Simulation summary

With r2SCAN, we obtain for MgAgF₄ (space group #14) a formation energy per atom of -2.52 eV per atom.
With rev-vdW-DF2, we obtain for Al₂SnBr₆ (space group #146) a formation energy per atom of -1.12 eV per atom.
Calculations on Cu₄Ni₂InSn (space group #74) with PET-OMat-S (machine-learned potential) yield a formation energy per atom of -0.04 eV per atom.
With r2SCAN+rVV10, we obtain for MgBeCd₂Te₄ (space group #8) a formation energy per atom of -0.58 eV per atom.
Calculations on Li2Sr2AsP (space group Pmc21) with PET-OMAD-S (machine-learned potential) yield a formation energy per atom of -1.02 eV per atom.
Calculations on a 2D sheet of SnZnTe₂ (space group #186) (number of layers: 1) with r2SCAN+D3(BJ) yield a formation energy per atom of -0.21 eV per atom.
Calculations on Pd₈CuGe₂ (space group #71) with PET-OMat-S (machine-learned potential) yield a formation energy per atom of -0.34 eV per atom.
Calculations on Co₄Cu (space group #87) with PBEsol yield a formation energy per atom of 0.09 eV per atom.
With vdW-DF-cx, we obtain for Mn₂Ga₂Si (space group #164) (remark: doubtful: it includes the strain energy of another functional's geometry) a formation energy per atom of -0.14 eV per atom.
With r2SCAN, we obtain for NaCu4SeS3 (space group P3m1) a formation energy per atom of -0.48 eV per atom.
Calculations on PrCo₂Si₂ (space group #139) with SevenNet-0 (machine-learned potential) yield a formation energy per atom of -0.76 eV per atom.
Calculations on a 2D sheet of ordered MoSe₀.₅Te₁.₅ (space group #8) (number of layers: 1) with HSE06 (remark: doubtful: it includes the strain energy of another functional's geometry) yield a formation energy per atom of -0.42 eV per atom.